Computed values

Task: estimate the r2SCAN result for Mo3 Ti1 in Cmmm, orthorhombic.
Answer: cell volume per atom 16 Å³ per atom